Calculated properties

Hf3S5Te, 2D sheet | DFT (PBEsol) | electron affinity: 5.0 eV
SnSb2S2Te2, 2D sheet | DFT (PBE) (remark: doubtful) | electron affinity: 4.1 eV